DFT results

According to r²SCAN, substitutional S neighboring a F interstitial defect in diamond cubic Si (charge +1, C1 symmetry, local vibrational mode: the only one, mainly a stretch of Si-F) has a fraction of the mode's kinetic energy localized on the defect's F atom of 0.63, a squared amplitude of the normalized mass-weighted eigenvector on a Si atom 1.62 Å from the defect F of 0.36 and an angle between ⟨111⟩ and the displacement of the defect F atom of 6 deg. According to r2SCAN-D4//ωB97X-D3(BJ), the gas-phase dissociative ionization e⁻ + TeHPh → TePh⁺ + H + 2 e⁻ (remark: not checked against measurements) has a 0 K thermochemical limit for the reaction of 10.36 eV. According to r²SCAN, Ge (Fd-3m) with Bi on 1.85% of the Ge sites (8.1×10²⁰ cm⁻³) (periodic array of neutral dopants, at the undoped r2SCAN lattice, no spin-orbit coupling, conduction band edge taken at L) (remark: not checked against measurements; the sampled k-points may miss some valleys) has a penetration of the Fermi level into the conduction band of the impurity-free host with as many electrons in a uniform positive background of 0.432 eV. According to RPBE, the asymmetric 48.6° grain boundary (2 -5 0)/(-14 -1 8) (Σ87) in fluorite CoSi2 (remark: not checked against measurements) has a grain-boundary energy γ_GB of 1.17 J m⁻². According to LAK + Landauer transport, the (411) twin boundary in θ-CuAl2 (remark: the same calculation in r2SCAN missed its lab check on pure metals' clean boundaries; may include another fault beside the boundary) has an ASR (area-specific resistance) of 0.972 fΩ m², a mean electron reflectance of 47.1 % and an areal Landauer conductance of 0.4846 ×10¹⁵ S/m². According to r2SCAN+rVV10, an MFM capacitor at V = 0 (film: Pca21 HfO2 (001), both electrodes: Mo (110)) (6 cation planes thick, bcc Mo strained to fit the film, abrupt single-domain model, polarization counted from cubic fluorite, planes counted from the interface that the polarization points away from) (remark: not checked against measurements) has an out-of-plane polar cation–anion displacement δ_z in cation plane 2 of 0.29 angstrom, an out-of-plane polar cation–anion displacement δ_z in cation plane 3 of 0.31 angstrom, an out-of-plane polar cation–anion displacement δ_z in cation plane 4 of 0.31 angstrom and an out-of-plane polar cation–anion displacement δ_z in cation plane 5 of 0.32 angstrom. According to PBEsol on rescaled r2SCAN geometries, a free-standing wire, 0.65 nm across and running along [100], of Nb (Im-3m) (6 atoms per repeat) (remark: not checked against measurements) has an energy per atom relative to the bulk crystal at 0 K of 1.675 eV atom⁻¹ and an energy relative to bulk, normalised to the nominal surface area (T = 0 K) of 2.43 J m⁻². At the ωB97M-V without VV10//ωB97X-D3(BJ) level, gaseous WF5(NH2) (name: amidopentafluorotungsten) (remark: not checked against measurements) shows a static electronic polarizability (α_xx + α_yy + α_zz)/3 of 8.43 Å^3.